Simulation summary

At the optB88-vdW//rev-vdW-DF2 level, CH$_{3}$CH$_{2}$CH$_{2}$CH$_{2}$ adsorbed on the Ru(10$\bar{1}$5) surface (remark: the same calculation in rev-vdW-DF2 missed its lab check) shows a ΔE$_{f}$ [CH$_{4}$(g)/H$_{2}$(g) reference] of 1.51 eV.

According to r²SCAN-D4//ωB97X-D3(BJ), the gas-phase ion-pair formation e⁻ + ZrCl3(OtBu) → ZrCl2(OtBu)⁺ + Cl⁻ + e⁻ (remark: not checked against measurements) has a 0 K thermochemical threshold energy of 8.33 eV.

At the PBE0-D3(BJ)//ωB97X-D3(BJ) level, the gas-phase dissociative ionization e⁻ + HfF(NMe2) → HfF⁺ + NMe2 + 2 e⁻ (remark: not checked against measurements) shows a 0 K thermochemical threshold energy of 10.94 eV.

At the r²SCAN level, an O atom (bonded to 4 In; 3.42 Å from the defect) at an O vacancy holding two H (charge +2; as one H on metal and a hydroxyl; the missing O was bonded to 2 In and 2 Zn; nearest metals In at 1.9 Å, In at 2.1 Å, Zn at 2.4 Å, Zn at 3.1 Å and Ga at 3.6 Å) in low-density non-crystalline InGaZnO$_{4}$ (mass density 5.53 g/cm³) (remark: such values missed their lab check; a learned potential made the glass) shows an electric quadrupole coupling constant C_Q of the O-17 nucleus of 1.73 MHz and a η (EFG) of 0.48.

According to harmonic transition-state theory on r²SCAN+rVV10//rev-vdW-DF2, Br atom transfer from adsorbed TaBr$_{3}$ to the Al-terminated Al$_{3}$Ta(110) surface, leaving TaBr$_{2}$* (remark: the same calculation in rev-vdW-DF2 missed its lab check on barriers) has a log₁₀ of the forward rate constant k$_{f}$ (s⁻¹) at 200 °C of 9.1, a log₁₀ of the forward rate constant k$_{f}$ (s⁻¹) at 300 °C of 9.7, a log₁₀ of the forward rate constant k$_{f}$ (s⁻¹) at 400 °C of 10.1 and a log10 k$_{b}$ (s⁻¹ per site, unit coverages) at 300 °C of 9.0.

At the PBE0-D3(BJ)/SMD//B3LYP-D4 with 12 explicit outer waters level, [Fe(H$_{2}$O)$_{6}$]³⁺ + C$_{3}$H$_{6}$NO$_{2}$⁻ ⇌ [Fe(C$_{3}$H$_{7}$NO$_{2}$)(OH)(H$_{2}$O)$_{4}$]²⁺ + H$_{2}$O in water (ligand, in any protonation state: β-alaninate) (remark: the same calculation in ωB97M-V/SMD missed its lab check; the method's mean absolute error on like measurements is 2.2 log units) shows a log10 of the association constant at 25 °C of 11.5.

According to r²SCAN+rVV10, P21/c-Hf$_{0.5}$Zr$_{0.5}$O$_{2}$ (clamped to the polar phase's (111) plane at -2% biaxial strain, in its own lowest orientation, one quasi-random Hf16Zr16O64 cell) (remark: the monoclinic phase is strongly distorted) has an effective coordination of Hf atoms of 6.4, a mean bond distance of Hf to its bonded neighbours of 2.113 Å, an effective coordination of Zr atoms of 6.3, a mean bond distance of Zr to its bonded neighbours of 2.123 Å, an effective coordination of O atoms of 3.3 and a mean bond distance of O to its bonded neighbours of 2.121 Å.

At the B2GP-PLYP-D3(BJ)//ωB97X-D3(BJ) level, the gas-phase ion-pair formation e⁻ + SnF2Cl2 → SnF2Cl⁺ + Cl⁻ + e⁻ (remark: not checked against measurements) shows a 0 K thermochemical threshold energy of 9.54 eV.

At the transition-state theory on HSE06-D3(BJ)//r²SCAN+rVV10 level, the reaction [C2H3O2]* + Mo(PhEt)2 → [C2H3O2]Mo(PhEt)* + PhEt (Mo(PhEt)2 = bis(ethylbenzene)molybdenum) at a full inhibitor layer of acetic acid (bound by AcOH + OH* → C2H3O2* + H2O; 5.4 per nm²) on a-Al$_{2}$O$_{3}$ (7.2 OH/nm²) (1.11 nm² cell, gas at 10 Pa) (remark: not checked against measurements; an unconfirmed saddle; one patch of a glass that a learned potential made; the reference layer relaxed to a lower form; the slab has a lower form; with estimated vibrations) shows a log10 of the net rate per site in s⁻¹ at 150 °C, ignoring competing reactions of -12.6, a log10 of the net rate per site in s⁻¹ at 250 °C, ignoring competing reactions of -10.1 and a log10 of the net rate per site in s⁻¹ at 350 °C, ignoring competing reactions of -8.6.

According to r²SCAN, a self-trapped-hole peroxide center with net charge +2 in amorphous In-Zn mixed oxide ([In]:[Zn] = 1:2) (on atoms within a few Å of an O site at the top of the valence band, originally bonded to Zn at 1.87 Å, Zn at 1.90 Å, Zn at 1.92 Å, Fermi level at the conduction band minimum, against the perfect film) (remark: a learned potential made the glass; not checked against measurements, and a related check on crystals missed; one site in one model; the holes would rather be in the valence band) has a formation energy at charge +2 of 2.14 eV.

According to r²SCAN+rVV10, the reaction [C6H6N]* + MoOCl4 → Cl* + [C6H6N]MoOCl3 at a full inhibitor layer of aniline (bound by aniline → C6H6N* + ½ H2; 4.5 per nm²) on TiN(100) (clean surface) (1.78 nm² cell) (remark: not checked against measurements; an unconfirmed saddle; its electronic state is in doubt; other bonds change too; the adsorbed precursor is ionized, so this holds only at about one per cell) has an activation energy E$_{a}$ referenced to the adsorbed state of 0.38 eV.

According to PBEsol on r²SCAN+rVV10 geometries, a substrate-free Hf$_{0.5}$Zr$_{0.5}$O$_{2}$ film 5 cation layers thick, cut parallel to the (101) plane of the tetragonal P42/nmc crystal (indexed on a 3.6 × 3.6 × 5.2 Å cell, Hf and Zr in alternate planes, with 1 × (O replaced by 2 F) on each face per 45 Å² cell) (remark: not checked against measurements) has a γ$_{surf}$ (mean of both faces, relative to the crystal and free HF and H2O at 0 K) of 0.37 J m⁻², an E$_{form}$ referenced to monoclinic P21/c bulk and free molecular HF and H$_{2}$O at 0 K of 211.4 meV per cation, an energy of the uncleaved crystal above the bulk monoclinic phase (space group P21/c) of 106.6 meV per cation, a surface reaction energy for HF on the bare film, per O swapped for 2 F with H$_{2}$O eliminated (negative if downhill) of -2.376 eV and a magnitude of the vacuum potential step across the slab of 0.03 eV.

According to PBE0-D3(BJ)//ωB97X-D3(BJ), the gas-phase dissociation SH(OiPr) → S(OiPr) + H (remark: not checked against measurements) has a bond cleavage energy at 0 K of 3.10 eV.

According to LAK on r²SCAN geometries, a Ga atom (neighbours O at 1.81, 1.84 and 1.88 Å; nearest metal Zn at 2.93 Å; 1.62 Å from the defect) with the most spin in its sphere at an O vacancy (charge +1; the missing O was bonded to 1 In, 1 Ga and 2 Zn; nearest metals Ga at 1.6 Å, Zn at 1.8 Å, In at 2.6 Å, Zn at 2.8 Å and Ga at 3.4 Å) in amorphous indium gallium zinc oxide with an atomic ratio of In:Ga:Zn = 1:3:2 (remark: not checked against measurements; a learned potential made the glass; the isotropic part lacks core polarization; this form is never the stable one in HSE06) has a ⁶⁹Ga isotropic HFC constant of 2149 MHz, a smallest-magnitude principal value of the ⁶⁹Ga hyperfine tensor of 2072 MHz, a principal ⁶⁹Ga hyperfine coupling constant of intermediate magnitude of 2075 MHz and a ⁶⁹Ga hyperfine coupling A$_{zz}$ (largest-magnitude principal value) of 2302 MHz.

According to ωB97M-V/SMD//B3LYP-D4, the aqueous cleavage of the Si-O bond of Si(OH)3-OAl(OH)3⁻ (a cluster model of a silicate of Al) by HF2⁻ (3 further explicit waters, etchant at 1 mol/L, associative path) (remark: this method missed its lab check; the change with temperature is unreliable; continuum solvation is poor at so high a charge; the metal has fewer neighbors than in many solids, so may react far more easily than its film; the metal may hold too few waters; forms with a further bridge, which can be much lower, were left out) has a maximum Gibbs energy rise from the reactants or any minimum to a later transition state at 80 °C of 72.5 kJ mol⁻¹ and a base-10 logarithm of the per-bond Eyring rate in s⁻¹ at 80 °C and an etchant concentration of 1 mol L⁻¹ of 2.1.

At the PBEsol ΔSCF on r²SCAN+rVV10 geometries level, a surface O atom (bonded to Si; accepting an H bond from N, accepting an H bond from O; 0.5 Å below the adsorbate-free surface's top heavy atom) beside reacted Zr(NEt2)4 (turned into C16H42N4Zr (with H2 from the slab, on O)) on silanol-terminated SiO$_{2}$ (α-cristobalite, (101) face) with 4.9 single ≡Si–OH sites per nm² (coverage 0.61 per nm²) (remark: its lab check passed, but had no case like this; other products may be lower) shows an O 1s BE (vs. E$_{vac}$ of the adsorbate-free surface, one-point calibration to experiment) of 535.37 eV and a ΔBE(O 1s) vs. the substrate peak of -2.57 eV.

According to r²SCAN+rVV10//rev-vdW-DF2, CH$_{3}$C(CH)NCHCHN* dissociation to CH$_{3}$C(C)NCHCHN* + H* on the NiAl(110) surface exposing both Al and Ni (remark: the same calculation in rev-vdW-DF2 missed its lab check) has an activation energy from the adsorbed reactant of 0.80 eV.

According to B2GP-PLYP-D3(BJ)//ωB97X-D3(BJ), the gas-phase dissociation Pt(O2CH)2 → Pt(O2CH) + O2CH (remark: not checked against measurements) has a bond cleavage energy at 0 K of 4.85 eV.

At the PBE0-D3(BJ)//ωB97X-D3(BJ) level, the gas-phase dissociative electron attachment e⁻ + Nb(OEt)3 → Nb(OEt)2 + OEt⁻ (remark: not checked against measurements) shows a 0 K thermochemical threshold energy of 2.34 eV.

According to PBE0-D3(BJ)//ωB97X-D3(BJ), the gas-phase dissociative electron attachment e⁻ + IrFCl2 → IrCl2 + F⁻ (remark: not checked against measurements) has a 0 K thermochemical threshold energy of -0.01 eV.

According to r²SCAN+rVV10, a cluster of 6 Ta atoms on a MoS$_{2}$ monolayer (lowest form found, unreacted with the surface) (remark: this method missed its lab check; a much lower form may have been missed; rests on an intact structure that is metastable against reacting with the surface) has a ΔE of fission into supported clusters of size 4 and 2 of 5.24 eV.

At the rev-vdW-DF2 level, CH$_{2}$CHOH adsorbed on the Ni(111) surface (remark: this method missed its lab check) shows an adsorbate binding energy (negative = attractive) of -1.07 eV and a formation energy w.r.t. CH$_{4}$(g) + H$_{2}$O(g) + H$_{2}$(g) of 1.88 eV.

At the CCSD(T)//ωB97X-D3(BJ) level, the oxidative addition reaction Ru(CO)$_{4}$ + NH$_{3}$ → RuH(NH$_{2}$)(CO)$_{4}$ in the gas phase (remark: the same calculation in ωB97M-V missed its lab check on transition metals' reaction enthalpies) shows a 298 K reaction enthalpy of -18.0 kJ mol⁻¹.

At the scalar-relativistic PBE0 level, an isolated pair of neutral Kr and Cd atoms (lowest electronic state found, head-on collision, by centre-of-mass energy) (remark: not checked against measurements) shows a turning-point distance for a collision energy of 1000 eV of 0.670 Å and a turning-point distance for a collision energy of 3000 eV of 0.4733 Å.

According to PBEsol ΔSCF on r²SCAN+rVV10 geometries, a surface In atom (bonded to 3 O and 3 F; 1.5 Å below the surface's top heavy atom) of fluorinated (111)-oriented bixbyite In$_{2}$O$_{3}$ surface with 3.4 μ-F per nm² (remark: its lab check passed, but had no case like this) has a ΔBE(In 3d5/2) vs. the substrate peak of 0.87 eV.

At the rev-vdW-DF2 level, surface-bound NH$_{2}$ on the (211) facet of rhodium (1.07 nm² cell) (remark: the surface itself rearranges) shows an E$_{f}$ per adsorbate at 15.0 nm⁻² (average, referenced to NH$_{3}$(g) and H$_{2}$(g)) of 0.13 eV.

At the rev-vdW-DF2 level, a sliding α-In$_{2}$Se$_{3}$ vdW bilayer (inner cation planes fourfold coordinated, initial stacking AcBbA BcCaB, final stacking AcBbA CaAbC) (at +4% biaxial strain, sites lettered from the bottom, anions in capitals) (remark: not checked against measurements; sensitive to the choice of valence shells) shows an energy per unit area required to separate the layers of 15.89 meV/Å^2 and a maximum interlayer shear stress of 367 MPa.

At the B3LYP-D4/C-PCM level, aqueous Ga-P scission with HF as the etching species (Ga(OH)$_{2}$(H$_{2}$O)-PH$_{2}$ cluster for GaP) (4 further explicit waters, etchant at 1 mol/L, a path on which the metal first binds the new group) (remark: this method missed its lab check; the metal has fewer neighbors than in many solids, so may react far more easily than its film; the metal may hold too few waters; ωB97M-V's barriers on metals are below measured ones) shows a rise in G at 25 °C evaluated between the same two points as the ωB97M-V barrier of 66.0 kJ mol⁻¹.

According to HSE06 on r²SCAN geometries, an In atom (bonded to 6 O at 2.09 to 2.44 Å) in amorphous In-Ga-Zn oxide (In:Ga:Zn = 2:2:1) (defect-free, quenched sample 7) (remark: such values missed their lab check, which had only other elements; a learned potential made the glass) has a ¹¹⁵In NQCC (C_Q) of -253 MHz.

At the harmonic transition-state theory on RPBE//rev-vdW-DF2 level, CHOH(ads) → CH(ads) + OH(ads) on CoSi$_{2}$(111) with Si termination shows a log₁₀ of the forward rate constant k$_{f}$ (s⁻¹) at 200 °C of 6.9, a log₁₀ of the forward rate constant k$_{f}$ (s⁻¹) at 300 °C of 7.9, a log₁₀ of the forward rate constant k$_{f}$ (s⁻¹) at 400 °C of 8.6 and a log10 k$_{b}$ (s⁻¹ per site, unit coverages) at 300 °C of 5.1.

According to r²SCAN+rVV10, the reaction O-H* + Hf(NEtMe)4 → O-Hf(NEtMe)3* + HNEtMe (Hf(NEtMe)4 = tetrakis(ethylmethylamido)hafnium) at a full inhibitor layer of trimethoxy(propyl)silane (bound by Si(nPr)(OMe)3 + H* → SiC5H13O2* + CH4O; 2.5 per nm²), less one molecule per cell, on a-HfO$_{2}$ (6.7 OH/nm²) (1.19 nm² cell) (remark: not checked against measurements; crowded by its periodic images; one patch of a glass that a learned potential made) has an activation energy E$_{a}$ referenced to the adsorbed state of 1.30 eV.

According to ωB97M-V//ωB97X-D3(BJ), the gas-phase dissociative electron attachment e⁻ + SiMe(OMe) → SiMe⁻ + OCH3 (remark: not checked against measurements) has a 0 K thermochemical threshold energy of 4.04 eV.